- Sc2AgAsSe2 (I-4m2): optB88-vdW mean atomic volume 28.2 Å³ per atom